gaseous NHSiMe3, name: trimethylsilylaminyl radical | ωB97X-D3(BJ) | NH group Hirshfeld spin population 0.87